At the transition-state theory on rev-vdW-DF2//r2SCAN+rVV10 level, the reaction C2H5O* → C2H4 + OH* at a full inhibitor layer of ethanol (bound by EtOH + OH* → C2H5O* + H2O; 5.7 per nm²) on wz-CoO(0001) with 5.7 bridging OH nm⁻², as a model of the native oxide on cobalt (supercell area of 1.40 nm²) (remark: r2SCAN+rVV10 missed its lab check on layers' densities and losses; the initial surface has a lower form; the reference surface relaxed to a lower form; this method nearly closes the oxide's gap; with estimated vibrations) shows a log10 of the rate constant of the forward reaction in s⁻¹ (250 °C) of -4.2.